PBE gives AuZnP3 (space group C2/m) (+3% uniaxial strain along [100], other dimensions held) a density of states within about 0.2 eV of the Fermi level of 0.208 states/eV per atom. LDA predicts that Fe2PtNi (space group P3m1) has a density of states within about 0.2 eV of the Fermi level of 1.072 states/eV per atom, a mean Fermi velocity of 2.722 10⁵ m/s, a spin polarisation near the Fermi level of -60.03 % and a largest spin moment on one atom of 2.615 μB. PBEsol gives Au2In3Sb (space group R3m) ((0001) biaxial strain, ε_∥ = -2.25%, ε_⊥ = 0) a density of states within about 0.2 eV of the Fermi level of 0.356 states/eV per atom and a mean in-plane stress, positive in tension of -4.193 GPa. PBEsol gives K2HgSnI6 (space group P4/mmm) a density of states within about 0.2 eV of the Fermi level of 0.145 states/eV per atom.